Calculated properties

1. Nb2Pd3Pt4 [C2/m]: r2SCAN Fermi-level density of states 0.54 per eV per atom
2. La2Ru3Ge [R-3m]: r2SCAN (remark: metallic, and in good metals electrons carry most of the heat) B/G 4.23, longitudinal sound velocity 4.31 km s⁻¹, transverse sound velocity 1.83 km s⁻¹, Debye sound velocity vD 2.07 km s⁻¹, Debye temp. 231 K, glass limit of κ_lat 0.63 W/m-K